How well do first-principles methods describe CaMnF6 (R-3)?

Density: calculated: HSE06 2.769 g/cm³; r²SCAN+U 3.13 g/cm³; r²SCAN 3.14 g/cm³ | expt.: 3.07 g/cm³ (LiSbF6 type, powder, X-ray density)
Lattice constant a: calculated: r²SCAN 5.142 Å; PBEsol 5.391 Å | expt.: 5.21 Å (LiSbF6 type)
Lattice constant c: calculated: r²SCAN 14.21 Å; PBEsol 14.03 Å | expt.: 14.13 Å (LiSbF6 type)